Calculated properties

Cu in Fm3̄m; PBEsol; electronic DOS in a window of about ±0.2 eV centered on the Fermi energy: 0.296 states/eV per atom; average Fermi velocity: 10.98 10⁵ m/s; Voigt–Reuss–Hill shear modulus: 58.95 GPa; VRH-averaged elastic modulus E: 158.2 GPa; elastic stiffness coefficient c11: 206.2 GPa; elastic stiffness coefficient c12: 146.1 GPa; vs experimental value: shear modulus = 45.5 GPa (polycrystal, 291 K, worked, oscillation method), Young's modulus = 129.8 GPa (isotropic), C11 = 171 GPa (single crystal, 298 K), C12 = 123 GPa (fcc, single crystal, 298 K)
α-LiAlO₂ in R3̄m, +1% biaxial (0001) strain at constant perpendicular cell length; PBEsol; static εr: 12.0
ordered Mg₀.₂Zn₀.₈S in R3m, biaxially strained by +3% in the (0001) plane; LDA; CBM effective mass: 0.17 m₀
SnGeRhVTe₆, sheet, in-plane εxx = εyy = +2.4%; CHGNet 0.3.0 (machine-learned potential); strain energy per atom: 4.615 meV atom⁻¹; average in-plane stress (tensile positive): 0.684 N/m
Bi2InSbS6 in R3m; rVV10; calculated minimum direct band gap: 0.604 eV
Li₂AuAl₃O₆ in C2/m; SevenNet-l3i5 (machine-learned potential); Voigt–Reuss–Hill shear modulus: 47.83 GPa; VRH-averaged elastic modulus E: 129.0 GPa; ν (Hill average): 0.348; polycrystalline longitudinal elastic wave velocity vl: 6.355 km/s; transverse acoustic velocity vT in polycrystalline form: 3.065 km/s; Debye temperature from elastic wave velocities: 467.8 K
ordered Hf₀.₂₅Zr₀.₂₅Ti₀.₅S₂ in P3m1; PET-MAD-S 1.6+D3(BJ) (machine-learned potential); E_f: -1.72 eV per atom
PtNi₅ in Cmmm, (100)-layered antiferromagnetic order; PBE (remark: doubtful: the run may have ended in a false, metastable or unconverged electronic or spin state); net magnetic moment μ: 0.00 μ_B/atom
Ru₂Si₃ in Pbcn; PBEsol; CBM effective mass: 1.30 m₀; vs experimental value: electron mass = 3.9 m_e (orthorhombic, derived from temperature dependence of transport, Hall mobility and Seebeck)
CaZn₃O₄ in Amm2, biaxially strained by +2% in the (010) plane; MACE-MPA-0+D3(BJ) (machine-learned potential); average volume per atom: 14.1 Å3/atom
Ca₂Ge in Fm3̄m, +4.5% biaxial (001) strain at constant perpendicular cell length; PBE (remark: doubtful); average ε∞: 12.65
CsPbICl₂ in P4/mmm; r2SCAN+D3(BJ); E_f: -1.65 eV per atom
ordered Cd₀.₇₅Hg₀.₂₅Te in P4̄3m, at a pressure of 8 GPa; Stillinger-Weber (force field); average volume per atom: 29.1 Å3/atom
In₃SbAs₂ in P3m1; PET-OMAD-S (machine-learned potential); lowest zone-center optical phonon frequency (negative if imaginary): 31.64 cm⁻¹
normal spinel Mg2TiO4 in Fd-3m; AM05 (remark: doubtful); directional harmonic mean hole mass ⟨1/mh*⟩⁻¹: 1.749 m₀
LiTaO₃ in R3̄c, at a pressure of 12 GPa; PBEsol; directional harmonic mean hole mass ⟨1/mh*⟩⁻¹: 0.687 m₀
ordered ZnS₀.₈Se₀.₂ in R3m; PBEsol; directional harmonic mean hole mass ⟨1/mh*⟩⁻¹: 0.375 m₀
IrPt₂PdSi₄ in Pm, ε_[010] = -1%, uniaxial; PBEsol; calculated electronic band gap: 0.00 eV
w-BN in P63mc, +3% biaxial strain in the (0001) plane; PBEsol; strain energy per atom: 33.04 meV atom⁻¹; mean biaxial stress (tension positive): 28.27 GPa
Sn3PbO4, sheet, -1.6% uniaxial strain in its plane, at right angles to a shortest lattice vector; HSE06@PBE; calculated electronic band gap: 3.61 eV
CuPt-type In₀.₅Ga₀.₅P; CHGNet 0.3.0 (machine-learned potential); average volume per atom: 23.1 Å3/atom
SnTe, sheet, uniaxial strain of +0.75% in the sheet plane, transverse to the shortest primitive vector; PBEsol (remark: doubtful: the k-points may have missed a band edge, or a crossing of bands); calculated electronic band gap: 0.57 eV
NbRu in R3̄m; PBEsol; E_f: 0.07 eV per atom
NbTaS4 in R3m, at 1.5 GPa; PBE+D3(BJ); cell length a: 3.284 Å; cell parameter along the c axis: 34.85 Å; ρ: 6.152 g/cm3; average nearest-neighbor distance: 2.459 Å; average distance from the Ta site to its 6 nearest neighbors: 2.461 Å
ordered Hf₀.₂₅Zr₀.₅Ti₀.₂₅O₂ in Cm, ε_[100] = +2.25%, uniaxial; PBE; distance from O to its farthest first-shell neighbor: 2.273 Å; mean ε_trans: -0.834 %
ordered Mg₀.₅Zn₀.₅O in Cm, at a pressure of 3 GPa; PBEsol; CBM effective mass: 0.27 m₀
ZrNiSi2 in P4/mmm; LAK; calculated electronic band gap: 0.00 eV
SnGeO4 in Cmmm; PBEsol (remark: doubtful: it includes the strain energy of another functional's geometry); E_f: -1.71 eV per atom
ordered Ge₀.₂₅Si₀.₇₅ in P4̄m2; PBE; lowest zone-center optical phonon frequency (negative if imaginary): 123.0 cm⁻¹
SnGeSi4O12 in C2, -0.8% biaxial strain in the (001) plane; HSE06@PBE; calculated electronic band gap: 5.60 eV
Ge2SSe, sheet; PBE; ionization potential (IP): 4.74 eV
beta-Si₃N₄, +1.5% uniaxial deformation along [0001], cell otherwise fixed; HSE06@PBE; calculated minimum direct band gap: 5.818 eV; vs experimental value: unstrained Si3N4 (c (cubic), Fd-3m): band gap = 4.8 eV